TaB2 (space group I41/amd) by MACE-MPA-0 (machine-learned potential) → E_form -0.71 eV per atom; vs expt.: TaB2 (hexagonal, P6/mmm): formation enthalpy -209.2 kJ/mol (298 K)